Calculated properties

r²SCAN+rVV10 gives a slab model of the orthorhombic Pca21 ZrO₂ (010) surface (free-standing, 6 cation layers) (c as the polar axis, lateral cell dimensions optimized, areas of the unrelaxed slab, no adsorbates) (remark: not checked against measurements) a spacing between cation layers 1 and 2 (counted from the surface, mean of both faces) of 2.273 Å, a spacing between cation layers 2 and 3 (counted from the surface, mean of both faces) of 2.712 Å and a spacing between cation layers 3 and 4 (counted from the surface, mean of both faces) of 2.337 Å.
r²SCAN+rVV10 gives a free-standing (110) film of 8 cation layers cut from polar orthorhombic (Pca21) Hf0.5Zr0.5O2 (polar axis c, Hf and Zr in alternate planes, 1×2 cell, bare) (remark: not checked against measurements) a spacing between cation layers 1 and 2 (counted from the surface, mean of both faces) of 1.296 Å, a spacing between cation layers 2 and 3 (counted from the surface, mean of both faces) of 2.226 Å, a spacing between cation layers 3 and 4 (counted from the surface, mean of both faces) of 1.483 Å and a spacing between cation layers 4 and 5 (counted from the surface, mean of both faces) of 2.130 Å.
r²SCAN+rVV10 gives an unsupported (011) nanosheet comprising 8 cationic layers of m-HfO₂ (P21/c) (surface excess of 3 O per 37 Å² on each side, as peroxo species) (remark: not checked against measurements) a spacing between cation layers 1 and 2 (counted from the face with the higher vacuum level) of 1.512 Å, a spacing between cation layers 2 and 3 (counted from the face with the higher vacuum level) of 2.102 Å, a spacing between cation layers 3 and 4 (counted from the face with the higher vacuum level) of 1.534 Å, a spacing between cation layers 4 and 5 (counted from the face with the higher vacuum level) of 2.133 Å, a spacing between cation layers 5 and 6 (counted from the face with the higher vacuum level) of 1.562 Å and a spacing between cation layers 6 and 7 (counted from the face with the higher vacuum level) of 2.134 Å.